Computed values

PBEsol on HSE06 geometries gives Ga on Al's site next to N on O's site in alpha-Al2O3 (R-3c) (charge 0, spin 1/2, about C1 symmetry, nucleus: Al with 5 O at 1.84 to 2.02 Å and 1 N at 2.03 Å, 2.03 Å from the atom with the most spin) (remark: the isotropic part lacks core polarization) a ²⁷Al Fermi contact coupling A_iso of 3.96 MHz and a ²⁷Al anisotropic hyperfine constant b (A∥ = a + 2b) of 3.27 MHz. HSE06 predicts that Zr on Al's site next to a vacancy of Al in wurtzite AlN (P63mc) (charge 0, spin 1, about Cs symmetry, nucleus: Al with 4 N at 1.87 to 1.89 Å, 1.87 Å from the atom with the most spin, mean of 2 alike, the lower in isotropic coupling's size of 2 such) (remark: the isotropic part lacks core polarization) has a ²⁷Al Fermi contact coupling A_iso of -14.7 MHz and a ²⁷Al anisotropic hyperfine constant b (A∥ = a + 2b) of 0.61 MHz. DD-PBE0 on HSE06 geometries gives Al on Ga's site next to Zn on Ga's site in β-Ga2O3 (C2/m) (charge +1, spin 1, on the Ga site with 4 O at a mean 1.84 Å and the Ga site with 6 O at a mean 2.00 Å, about C1 symmetry, nucleus: Al with 6 O at 1.87 to 1.99 Å, part of the defect, 1.97 Å from the atom with the most spin) (remark: the isotropic part lacks core polarization) a ²⁷Al Fermi contact coupling A_iso of -8.19 MHz and a ²⁷Al anisotropic hyperfine constant b (A∥ = a + 2b) of 0.51 MHz.